{"formula": "cubic Y2O3", "sg": "Ia-3", "case": "Si migration by the interstitial mechanism, path: the lowest for long-range travel, charge +4", "xc": "DFT-r2SCAN", "remark": "not checked against measurements", "migration energy Em at ΔV/V0 = -1.5% (hydrostatic) [eV]": 2.912, "migration energy Em at ΔV/V0 = +1.5% (hydrostatic) [eV]": 3.040, "minimum hopping barrier among orientations at ε_biaxial = -2% in the (001) plane [eV]": 2.815, "minimum hopping barrier among orientations at ε_biaxial = +2% in the (001) plane [eV]": 2.910, "Em under [110] uniaxial stress at -1% strain (most favourable orientation) [eV]": 2.907, "Em under [110] uniaxial stress at +1% strain (most favourable orientation) [eV]": 2.941}
{"formula": "hexagonal lanthanum oxide", "case": "diffusion of the Ti_La-Vac_La complex, path: the lowest for long-range travel within one plane, charge -2", "xc": "DFT-r2SCAN", "remark": "not checked against measurements", "migration energy Em at ΔV/V0 = -1.5% (hydrostatic) [eV]": 2.170, "migration energy Em at ΔV/V0 = +1.5% (hydrostatic) [eV]": 1.828, "migration barrier Em (ε_biaxial = -2%, (001) plane) [eV]": 2.204, "migration barrier Em (ε_biaxial = +2%, (001) plane) [eV]": 1.719, "Em under [100] uniaxial stress at -1% strain (most favourable orientation) [eV]": 1.876, "Em under [100] uniaxial stress at +1% strain (most favourable orientation) [eV]": 1.890}
{"formula": "alpha-quartz silica", "sg": "P3₂21", "case": "migration of the K interstitial, path: the lowest for long-range travel along one line, charge +1", "xc": "DFT-r2SCAN", "remark": "depends on the cell's size; not checked against measurements", "migration energy Em at ΔV/V0 = -1.5% (hydrostatic) [eV]": 0.073, "migration energy Em at ΔV/V0 = +1.5% (hydrostatic) [eV]": 0.046, "migration barrier Em (ε_biaxial = -2%, (001) plane) [eV]": 0.121, "migration barrier Em (ε_biaxial = +2%, (001) plane) [eV]": 0.012, "Em under [100] uniaxial stress at -1% strain (most favourable orientation) [eV]": 0.042, "Em under [100] uniaxial stress at +1% strain (most favourable orientation) [eV]": 0.021}
{"formula": "4H-SiC", "sg": "P63mc", "case": "Ga migration by the interstitial mechanism, path: the lowest for long-range travel within one plane, charge +1", "xc": "DFT-r2SCAN", "remark": "a rival form or path lies close; not checked against measurements", "migration energy Em at ΔV/V0 = -1.5% (hydrostatic) [eV]": 1.828, "migration energy Em at ΔV/V0 = +1.5% (hydrostatic) [eV]": 1.737, "migration barrier Em (ε_biaxial = +2%, (001) plane) [eV]": 1.742, "Em under [100] uniaxial stress at -1% strain (most favourable orientation) [eV]": 1.766, "Em under [100] uniaxial stress at +1% strain (most favourable orientation) [eV]": 1.748}
{"formula": "IGZO (InGaZnO₄)", "sg": "P2/m", "case": "migration of the Cr interstitial, with its cations ordered, path: the lowest for long-range travel along one line, charge +3", "xc": "DFT-r2SCAN", "remark": "depends on the cell's size; a rival form or path lies close; the supercell may bias an open shell's anisotropy; not checked against measurements", "migration energy Em at ΔV/V0 = -1.5% (hydrostatic) [eV]": 1.262, "migration energy Em at ΔV/V0 = +1.5% (hydrostatic) [eV]": 1.312, "migration barrier Em (ε_biaxial = -2%, (001) plane) [eV]": 1.707, "migration barrier Em (ε_biaxial = +2%, (001) plane) [eV]": 0.924, "migration barrier Em, uniaxially stressed along [100] to -1% strain [eV]": 1.391, "migration barrier Em, uniaxially stressed along [100] to +1% strain [eV]": 1.185}
{"formula": "tetragonal germanium dioxide", "case": "migration of the Cl interstitial, path: the lowest for long-range travel along one line, charge +1", "xc": "DFT-r2SCAN", "remark": "a rival form or path lies close; not checked against measurements", "migration energy Em at ΔV/V0 = -1.5% (hydrostatic) [eV]": 0.685, "migration energy Em at ΔV/V0 = +1.5% (hydrostatic) [eV]": 0.804, "migration barrier Em (ε_biaxial = -2%, (001) plane) [eV]": 0.427, "migration barrier Em (ε_biaxial = +2%, (001) plane) [eV]": 0.878, "Em under [100] uniaxial stress at -1% strain (most favourable orientation) [eV]": 0.715, "Em under [100] uniaxial stress at +1% strain (most favourable orientation) [eV]": 0.783}
{"formula": "hexagonal gallium nitride", "case": "diffusion of the In_Ga-Vac_Ga complex, path: the lowest for long-range travel within one plane, charge -3", "xc": "DFT-r2SCAN", "remark": "a rival form or path lies close; not checked against measurements", "migration energy Em at ΔV/V0 = -1.5% (hydrostatic) [eV]": 2.049, "migration energy Em at ΔV/V0 = +1.5% (hydrostatic) [eV]": 2.148, "migration barrier Em (ε_biaxial = -2%, (001) plane) [eV]": 1.966, "migration barrier Em (ε_biaxial = +2%, (001) plane) [eV]": 2.214, "Em under [100] uniaxial stress at -1% strain (most favourable orientation) [eV]": 1.973, "Em under [100] uniaxial stress at +1% strain (most favourable orientation) [eV]": 2.063}
{"formula": "diamond cubic silicon", "sg": "Fd3̄m", "case": "migration of the Fe interstitial, path: the lowest for long-range travel, charge 0", "xc": "DFT-r2SCAN", "remark": "this method missed its lab check", "migration energy Em at ΔV/V0 = -1.5% (hydrostatic) [eV]": 0.786, "migration energy Em at ΔV/V0 = +1.5% (hydrostatic) [eV]": 0.673, "minimum hopping barrier among orientations at ε_biaxial = -2% in the (001) plane [eV]": 0.816, "minimum hopping barrier among orientations at ε_biaxial = +2% in the (001) plane [eV]": 0.627, "Em under [110] uniaxial stress at -1% strain (most favourable orientation) [eV]": 0.741, "Em under [110] uniaxial stress at +1% strain (most favourable orientation) [eV]": 0.693}